Computed values

[DFT-r2SCAN] CaY4Pd5 in P4/mmm: resistivity times mean free path along worst axis = 13.4 ×10⁻¹⁶ Ω m²
[DFT-r2SCAN] Sr2BiO4 in Pbam: resistivity times mean free path along worst axis = 82.8 ×10⁻¹⁶ Ω m²
[DFT-r2SCAN] Zr2TiIn in C2/m: resistivity times mean free path along worst axis = 38.7 ×10⁻¹⁶ Ω m²
[r²SCAN+rVV10] Sc3ZrBi4 in Cmmm: resistivity times mean free path along worst axis = 25.8 ×10⁻¹⁶ Ω m²
[DFT-r2SCAN] SrMg4AgZn2 in R-3m: resistivity times mean free path along worst axis = 27.1 ×10⁻¹⁶ Ω m²
[DFT-r2SCAN] HfZrTiNi2Pd2As4 in Pm: resistivity times mean free path along worst axis = 252 ×10⁻¹⁶ Ω m²
[DFT-r2SCAN] LuAu3Al7 in R-3c: resistivity times mean free path along worst axis = 62.3 ×10⁻¹⁶ Ω m²
[DFT-r2SCAN] CoNi3Cu in R3m: resistivity times mean free path along worst axis = 10.6 ×10⁻¹⁶ Ω m², spin polarisation of current = 41 %
[DFT-r2SCAN] La4CoSn2 in P21/m: resistivity times mean free path along worst axis = 60.4 ×10⁻¹⁶ Ω m²
[DFT-r2SCAN] TiTa5C3 in C2/m: resistivity times mean free path along worst axis = 20.2 ×10⁻¹⁶ Ω m²
[DFT-r2SCAN] SrY2Pd3 in P4/mmm: resistivity times mean free path along worst axis = 14.3 ×10⁻¹⁶ Ω m²
[DFT-r2SCAN] ZrPd6Te in P4/mmm: resistivity times mean free path along worst axis = 20.0 ×10⁻¹⁶ Ω m²
[DFT-r2SCAN] Sc12Co5Te in Immm: resistivity times mean free path along worst axis = 65.6 ×10⁻¹⁶ Ω m², spin polarisation of current = 49 %
[r²SCAN+U] La4MgMn3O12 in P-1: resistivity times mean free path along worst axis = 125 ×10⁻¹⁶ Ω m², spin polarisation of current = 100 %
[DFT-r2SCAN] Mg3HfZr3 in P63/m: resistivity times mean free path along worst axis = 43.3 ×10⁻¹⁶ Ω m²
[DFT-r2SCAN] Ca4Au3Si in Pmm2: resistivity times mean free path along worst axis = 37.7 ×10⁻¹⁶ Ω m²